Calculated properties

compound & space group & case & functional & remark & result \\
\hline
amorphous HfO$_2$ on an amorphous Al$_2$O$_3$ substrate & - & O vacancy (charge 0; 0.5 Å into the amorphous HfO2 from the interface; nearest its centre are Hf at 1.8 Å, Al at 1.8 Å and O at 2.2 Å) in a stack & PBEsol on HSE06 geometries & atoms' shifts narrowly missed their lab check; one small model of the interface & initial-state Hf 4f binding-energy shift caused by the defect (one atom 3.2 Å from the defect's centre) 0.12 eV; initial-state O 1s binding-energy shift caused by the defect (one atom 3.5 Å from the defect's centre, the lower in value of 2 sorts there) -0.06 eV; initial-state O 1s binding-energy shift caused by the defect (one atom 3.5 Å from the defect's centre, the higher in value of 2 sorts there) 0.02 eV; initial-state O 1s binding-energy shift caused by the defect (one atom 3.7 Å from the defect's centre) 0.00 eV; initial-state Al 2p binding-energy shift caused by the defect (one atom 3.9 Å from the defect's centre) -0.05 eV \\
gas-phase dissociation Pt(CO)3(py) → Pt(CO)2(py) + CO & - & py: pyridine & B2GP-PLYP-D3(BJ)//ωB97X-D3(BJ) & not checked against measurements & bond dissociation energy at 0 K 0.72 eV \\
the reaction CH3NH2* → CH3* + NH2* on Al/Cu-terminated θ-CuAl2(101) & - & - & RPBE//rev-vdW-DF2 & not checked against measurements & reaction energy (each species adsorbed separately) -0.59 eV \\
TaN & P-6m2 & Zn migration by the vacancy mechanism, on N's site, paired with a vacancy of N & RPBE on r2SCAN geometries & the same calculation in r2SCAN missed its lab check; may not be converged with the cell's size & activation energy of diffusion at a fixed vacancy concentration 2.45 eV \\
rutile tin dioxide & #136 & Y incorporated on the Sn sublattice, total spin moment of 2 μB in the +1 charge state and 1 μB in the 0 charge state & HSE06 + one-dimensional multiphonon theory & the carrier changes its orbital on the way; from an extrapolated curve; other routes probably dominate; such values missed their lab check badly, and real capture can be far faster & direct multiphonon capture cross-section at 300 K (electron capture at charge +1) 1.9e-22 cm²; direct multiphonon capture cross-section at 150 K (electron capture at charge +1) 2.3e-23 cm²; direct multiphonon capture cross-section at 450 K (electron capture at charge +1) 8.6e-22 cm²; direct multiphonon capture coefficient at 300 K (electron capture at charge +1) 4.6e-15 cm³/s; activation energy of the capture cross-section near 300 K (electron capture at charge +1) 0.10 eV \\
Rh_6 on clean monoclinic WO$_3$(001) & - & most stable cluster geometry obtained, surface reaction not included & rev-vdW-DF2 & the same calculation in r2SCAN+rVV10 missed its lab check; may include a change of the surface itself; the program warned about an electronic state & energy to detach one atom as an isolated adatom 1.06 eV \\
Ru(0001) with a quarter monolayer of atomic oxygen adsorbed at hcp hollows in a (2×2) arrangement & - & F atom (bonded to C) of intact adsorbed CF, coverage = 0.99/nm2 & RPBE ΔSCF on r2SCAN+rVV10 geometries & not checked against measurements; at best metastable, as a reacted form is lower & core-level F 1s binding-energy shift (relative to F bonded to H in gaseous HF, after adding the adsorbate-free surface's work function) -3.54 eV \\
C & Fd-3m & interstitial Li, neutral, 1 unpaired electron & PBEsol (partly with r2SCAN force constants) + T-matrix & not checked against measurements; leaves out scattering by the defect's spin or reorientation; from a small supercell, whose images affect the defect strongly & lowest resonant phonon-scattering frequency (sharp or broad, from the scattering phase shifts) 15 THz \\
α-quartz SiO2(0001) with 9.7 geminal silanols per nm² & - & band of the bend of OH bonded to Si (mixed with the rock of CH3 bonded to Si; the lower in wavenumber of 2 such; one mode per cell) at the reacting site after the step O-H* + SiMe3(NMe2) → O-SiMe3* + HNMe2, 1.4 nm² cell & r2SCAN+rVV10 & the product may have lower forms & share of the named motion in the band 44 % \\
monoclinic HfO2 & P21/c & Sc on Hf's site next to interstitial Cu, charge -1, spin 1/2, about C1 symmetry, nucleus: Hf with 7 O at 2.03 to 2.28 Å, 4.35 Å from the atom with the most spin & r2SCAN on HSE06 geometries & hardly checked against measurements for such a metal; this charge is never the stable one; the orbital term is left out, and may be large; the isotropic part lacks core polarization & isotropic ¹⁷⁷Hf hyperfine coupling a 41.3 MHz; axial ¹⁷⁷Hf hyperfine coupling b (A∥ = a + 2b) 1.07 MHz \\
gas-phase dissociative ionization e⁻ + BH(iPr)2 → B(iPr)2 + H⁺ + 2 e⁻ & - & - & CCSD(T)//ωB97X-D3(BJ) & not checked against measurements & thermochemical threshold energy at 0 K 18.03 eV \\
monoclinic ZrO2 & P21/c & Ni on Zr's site, net spin 1 μB at charge -1 and 2 μB at charge -2 & DFT (r2SCAN) & such values missed their lab check & emission width at 0 K (electron capture at charge -1) 0.58 eV \\
Co(0001) (clean surface) & - & N atom (bonded to N and O, and to Co of the surface) of intact adsorbed N2O, coverage = 1.19/nm2 & RPBE ΔSCF on r2SCAN+rVV10 geometries & not checked against measurements; at best metastable, as a reacted form is lower & core-level N 1s binding-energy shift (relative to N bonded to N and O in gaseous N2O, after adding the adsorbate-free surface's work function) -8.18 eV \\
V_O near the a-La$_2$O$_3$/a-HfO$_2$ interface & - & 5.7 Å into the amorphous La2O3 from interface 1, total charge +1, reaction: H in the O vacancy → the vacancy + H on a nearby anion & r2SCAN + transition-state theory with a kT/h prefactor & one path at one site in one model; may include a change elsewhere in the stack; a lower spin state wasn't relaxed; not checked against measurements & log10 of the zero-point-corrected forward rate per second (at 125 °C) -14.7; log10 of the zero-point-corrected forward rate per second (at 400 °C) -3.2 \\
O-vacancy defect near the interface between GeO$_2$ and Ge(001) & - & 2.1 Å into the amorphous GeO2 from interface 1, total charge 0, reaction: Ge-Ge + HF → Ge-F + H-Ge & HSE06 + transition-state theory with a kT/h prefactor & one path at one site in one model; not checked against measurements & log10 of the zero-point-corrected reverse rate per second (at 125 °C) -6.0; log10 of the zero-point-corrected reverse rate per second (at 400 °C) 2.0 \\
β-Si$_3$N$_4$(0001) with NH$_2$ and NH coverages of 6.0 and 6.0 nm⁻² & - & band of the bend of CH bonded to two C (mixed with the C-C stretch of CH bonded to two C; the 4th highest in wavenumber of 9 such; one mode per cell) at the reacting site after the step N-H* + SiPh(OMe)3 → N-SiPh(OMe)2* + MeOH, slab model with a cell area of 1.5 nm² & DFT (PBEsol) & not checked against measurements; the product may have lower forms; rough, from few k-points & infrared intensity (per cell, summed over both in-plane directions) 1.6 km/mol \\
single adatom of W on Ta(110) with one quarter of its top-layer sites taken by Ge & - & - & RPBE & not checked against measurements; a lower route may have been missed; a lower site may have been missed; the adatom is metastable, as it's lower once it enters or rearranges the surface; it may sink or react before it hops; probably depends on the cell's size; the clean slab's structure differs between functionals; the added element's arrangement is assumed & hopping diffusion barrier in the easiest direction 1.407 eV \\
non-crystalline Ga-Zn oxide of metal composition Ga:Zn = 2:1 & - & Ga atom (neighbours O at 1.81, 1.84, 1.84 and 1.89 Å; nearest metal Zn at 2.87 Å; 3.58 Å from the defect) at interstitial H (charge +1; as a hydroxyl; nearest metals Zn at 2.4 Å, Ga at 2.4 Å, Ga at 2.6 Å, Zn at 2.6 Å and Ga at 2.8 Å) & DFT (r2SCAN) & not checked against measurements; a learned potential made the glass; includes a lasting rearrangement of the glass; without the cell's charged background, about 0.2 eV higher per unit of positive charge; with the core hole its sign may differ & initial-state Ga 1s binding-energy shift (relative to its element's mean in the defect-free film) 0.11 eV; initial-state Ga 1s binding-energy shift (relative to the same atom without the defect) 0.27 eV \\
first transition state in the aqueous cleavage of the Sc-O bond of Sc(OH)2(H2O)-OSi(OH)3 (a cluster model of a silicate of Sc) by H3PO4 & - & 3 further explicit waters, etchant at 1 mol/L, a path on which the metal first binds the new group; at this point: Sc-O forms & B3LYP-D4/C-PCM & - & Sc-O distance (bond to the leaving group) 1.932 Å; magnitude of the imaginary frequency 103 cm-1; Sc-O distance (forming bond) 2.851 Å; angle between the forming bond and the bond to the leaving group 91 degrees \\
a-C:H (36 at.% H, C$_{96}$H$_{54}$) & - & reaction C-C + HBr → C-Br + H-C of one molecule with one C-C bond, at one 1.58 Å bond picked for a low transition state, with the attacked C bonded to 1 H and 2 C, and the leaving C to 4 C at angles of 91°, 113° and 133° to the bond, before the molecule comes & r2SCAN+rVV10 & the glass is a bond-switching model & Bader charge of the attacked C -0.10 e; Bader charge of the leaving C -0.02 e \\
aqueous conversion of [Ti(C4H3O5)(OH)3]²⁻ (distorted octahedral, singlet, ligand bound by 1 alcohol O and 2 carboxyl O) to [Ti(C4H3O5)(OH)3(H2O)]²⁻ (octahedral, singlet, ligand bound by 1 alcohol O and 1 carboxyl O) & - & balanced by liquid water; ligand, in any protonation state: L-malate & r2SCAN-D4/SMD//B3LYP-D4 with no outer waters & not checked against measurements & standard Gibbs energy change at 25 °C 14.0 kJ/mol \\
the reaction SiH3Cl* → SiH2Cl* + H* on Si-terminated CoSi2(111) precovered with 3.6 CO per nm² & - & 1.12 nm² cell & rev-vdW-DF2 & this method missed its lab check on clean surfaces' barriers; DFT didn't follow the whole path; the clean surface's value is doubtful; it binds differently on the clean surface & energy of the transition state less that on the clean surface, both relative to the gas 0.41 eV \\
non-crystalline In-Zn oxide of metal composition In:Zn = 1:3 & - & O atom (neighbours Zn at 1.93 Å (which has 4 O), In at 2.07 Å (6 O), In at 2.12 Å (6 O)), defect-free, melt-quenched sample 5, broadened by 1 eV, energy scale aligned to the experimental peak of ZnO & LAK with a full core hole on r2SCAN geometries & not checked against measurements; a learned potential made the glass & peak cross-section of the O K-edge absorption (1st of 5 peaks) 1.00 Mb; peak cross-section of the O K-edge absorption (2nd of 5 peaks) 0.71 Mb; peak cross-section of the O K-edge absorption (3rd of 5 peaks) 0.55 Mb; peak cross-section of the O K-edge absorption (4th of 5 peaks) 0.41 Mb; peak cross-section of the O K-edge absorption (5th of 5 peaks) 0.37 Mb \\
Zr adatom at a close-packed Pt(100) step & - & - & transition-state theory on RPBE with r2SCAN+rVV10's prefactor & the same calculation in r2SCAN+rVV10 missed its lab check on barriers; the adatom is metastable, as it's lower once it enters or rearranges the surface & rate per path of hopping on the terrace (25 °C) 9.6e-11 s⁻¹; rate per path of hopping on the terrace (100 °C) 3.2e-06 s⁻¹; rate per path of hopping on the terrace (250 °C) 0.46 s⁻¹; rate per path of hopping on the terrace (400 °C) 330 s⁻¹ \\
Si(100)-2×1 surface saturated with H–Si–Si–NH$_2$ dimers, all oriented the same way within a row & - & Al atom (bonded to 3 C, and to N of the surface) of intact adsorbed AlMe3, coverage = 0.85/nm2 & r2SCAN on r2SCAN+rVV10 geometries & - & Bader charge of Al (ground state) 2.31 e; Bader charge of Al (with the core hole, counting its charge) 2.39 e; adsorbate's gain of Bader electrons with the core hole (which overstates the charge transfer) 0.18 \\
unmodified anatase TiO$_2$(101) & - & ligand transfer O* + MoF6 → O-MoF5* + F*, which hands F to a top Ti atom (originally bonded to 5 O), in-plane supercell area: 1.55 nm2 & RPBE//r2SCAN+rVV10 & not checked against measurements; a barrierless path may exist; a lower path may exist & activation barrier (from the adsorbed state) 0.34 eV; transition-state energy (relative to the separated reactants) 0.64 eV; reverse barrier 1.27 eV; overall barrier (largest rise from any state to a later one) 0.64 eV \\
homogeneous gas-phase protolytic reaction between GeCl$_2$(NH$_2$)$_2$ and NH$_3$ producing GeCl(NH$_2$)$_3$ and HCl & - & - & ωB97M-V//ωB97X-D3(BJ) & - & reaction enthalpy at 298 K 54.9 kJ/mol; Gibbs energy of reaction at 100 °C and 1 bar 55.6 kJ/mol; Gibbs energy of reaction at 200 °C and 1 bar 56.0 kJ/mol; Gibbs energy of reaction at 300 °C and 1 bar 56.2 kJ/mol; Gibbs energy of reaction at 400 °C and 1 bar 56.4 kJ/mol \\
chlorine-on-oxygen substitutional defect in amorphous indium-gallium-zinc oxide (In:Ga:Zn molar ratio of 1:1:4) & - & average over sites & HISS & a learned potential made the glass; not checked against measurements; a lower hop is often missed; one hop doesn't show how mobile it is & lowest single-hop barrier (charge +1, Cl moves to another place) 1.35 eV \\
strontium and niobium co-doped Hf$_{0.5}$Zr$_{0.5}$O$_2$, antipolar orthorhombic phase (Pbca), at 6.25% and 12.5% of cation sites, respectively & - & stress-free, Hf$_{13}$Zr$_{13}$Nb$_4$Sr$_2$O$_{64}$ SQS supercell, one configuration & r2SCAN+rVV10 & - & effective coordination number of Nb 6.3; mean bond length of Nb 2.040 Å; effective coordination number of Hf 6.8; mean bond length of Hf 2.135 Å; effective coordination number of Zr 6.7; mean bond length of Zr 2.146 Å \\
transition state of the gas-phase abstraction Ru(PhEt)(chd) + F → Ru(cyclo[C(CH2CH2)CHCHCHCHCH])(chd) + HF & - & doublet path; PhEt: ethylbenzene, chd: 1,3-cyclohexadiene & ωB97X-D3(BJ) & - & C-H distance (breaking bond) 1.45 Å; C-H Mayer bond order (breaking bond) 0.49; F-H distance (forming bond) 1.14 Å; F-H Mayer bond order (forming bond) 0.48 \\
amorphous ZrO2 on amorphous Al2O3 & - & O atom (bonded to 1 H at 0.97 Å and 3 Zr at 2.17 to 2.66 Å; bonded to the added H; 2.0 Å into the amorphous ZrO2 from the interface) at interstitial H (charge +1; 2.4 Å into the amorphous ZrO2 from the interface) in a stack & r2SCAN ΔSCF on HSE06 geometries & atoms' shifts narrowly missed their lab check; one small model of the interface & core-level O 1s binding-energy shift (relative to the mean line inside the amorphous ZrO2 without the defect) 1.45 eV \\
an N dangling bond (backed by three Ga) near the interface of HfO2 on GaN(0001) & - & 1.2 Å into the GaN from interface 2, the N face, (000-1), of GaN against HfO2, total charge +1, reaction: among the atoms of N-H + H on an anion, a step that breaks N-H and O-H and forms N-H and O-H & HISS & one path at one site in one model; not checked against measurements & reaction energy (final less initial state) 0.00 eV \\